Simulation summary

Task: estimate the PBE+D3(BJ) result for As substituting for S in TaMoS2Se2 [P-6m2] (1 in 8).
Answer: ΔE_sub 1.59 eV

Task: estimate the DFT-LDA result for the (11-20) surface of InAl2Sb3 [P3m1] (6.7 Å film).
Answer: IP 4.91 eV